{"formula": "Sn₂WMoS₈", "sg": "P6̄m2, no. 187", "case": "substitutional Cl on the S site (Cl_S) (site 2 of 4), 12.5% Cl", "xc": "r²SCAN+rVV10", "net spin moment of the cell [μB]": 0.933, "largest spin moment on one atom [μB]": 0.666}
{"formula": "CaGa₄O₇", "sg": "C2/c, no. 15", "case": "substitutional C on the O site (C_O) (site 1 of 4), 1 in 14", "xc": "DFT-LDA", "net spin moment of the cell [μB]": 2, "largest spin moment on one atom [μB]": 0.766}
{"formula": "Mg₂Cd₄S₅Se", "sg": "Cm, no. 8", "case": "substitutional Mn on the Cd site (Mn_Cd) (site 2 of 4), 1 in 12", "xc": "GGA-PBEsol", "net spin moment of the cell [μB]": 5, "largest spin moment on one atom [μB]": 4.163}
{"formula": "InRhF₆", "sg": "C2/m, no. 12", "case": "neutral F vacancy (V_F) (site 1 of 2), 32-atom cell", "xc": "r²SCAN+D3(BJ)", "net spin moment of the cell [μB]": 1, "largest spin moment on one atom [μB]": 0.653}
{"formula": "gamma-Si3N4", "sg": "Fd-3m", "case": "Nb substituting for Si (6-fold site), 16.7% Nb", "xc": "GGA-PBEsol", "remark": "doubtful: the moment doesn't fit the electron count, so bands are partly filled on this k-mesh", "net spin moment of the cell [μB]": 0.645, "largest spin moment on one atom [μB]": 0.306}
{"formula": "Na2ScCrO4", "sg": "P2/m", "case": "neutral O vacancy (3-fold site), 32-atom cell", "xc": "r²SCAN", "net spin moment of the cell [μB]": 12, "largest spin moment on one atom [μB]": 2.660}
{"formula": "triclinic CuWO₄", "case": "substitutional Sc on the Cu site (Sc_Cu), 1 in 4", "xc": "r²SCAN0", "remark": "not the ground state", "net spin moment of the cell [μB]": 2, "largest spin moment on one atom [μB]": 0.834}
{"formula": "Fe2TiO5", "sg": "C2/c", "case": "Ta substituting for Ti, 1 in 4", "xc": "r²SCAN", "net spin moment of the cell [μB]": 0.951, "largest spin moment on one atom [μB]": 3.878}
{"formula": "Heusler FeCo₂Ga", "case": "substitutional Nb on the Fe site (Nb_Fe), 1 in 8", "xc": "GGA-PBEsol", "net spin moment of the cell [μB]": 36.88, "largest spin moment on one atom [μB]": 2.819}
{"formula": "Al₂AsSb", "sg": "Pm, no. 6", "case": "substitutional Cd on the Al site (Cd_Al) (site 5 of 6), 8.33% Cd", "xc": "r²SCAN", "remark": "doubtful: the moment doesn't fit the electron count, so bands are partly filled on this k-mesh", "net spin moment of the cell [μB]": 0.554, "largest spin moment on one atom [μB]": 0.075}
{"formula": "Cu₂CoSiO₅", "sg": "C2/m, no. 12", "case": "substitutional Cr on the Co site (Cr_Co), 1 in 4", "xc": "r²SCAN+rVV10", "net spin moment of the cell [μB]": 19, "largest spin moment on one atom [μB]": 2.652}
{"formula": "β-Cu₃V₂O₈", "case": "substitutional Ag on the Cu site (Ag_Cu) (site 2 of 2), 1 in 6", "xc": "r²SCAN", "remark": "not the ground state", "net spin moment of the cell [μB]": 4, "largest spin moment on one atom [μB]": 0.670}
{"formula": "PbZnSeTe", "case": "substitutional Tl on the Pb site (Tl_Pb) in a sheet, 1 in 9", "xc": "GGA-PBEsol", "remark": "doubtful", "net spin moment of the cell [μB]": 0.500, "largest spin moment on one atom [μB]": 0.061}
{"formula": "Pb2FeTaO6", "sg": "Amm2", "case": "neutral Pb vacancy, 30-atom cell", "xc": "rMS-RPBEl", "remark": "not the ground state", "net spin moment of the cell [μB]": 13, "largest spin moment on one atom [μB]": 3.978}
{"formula": "RaB₂SnO₆", "sg": "R3̄, no. 148", "case": "neutral Ra vacancy (V_Ra), 40-atom cell", "xc": "HLE16", "net spin moment of the cell [μB]": 2, "largest spin moment on one atom [μB]": 0.182}
{"formula": "In₆GaP₄As₃", "sg": "P1, no. 1", "case": "neutral In antisite on the P site (In_P) (site 3 of 4), 28-atom cell", "xc": "r²SCAN", "remark": "doubtful", "net spin moment of the cell [μB]": 0.167, "largest spin moment on one atom [μB]": 0.025}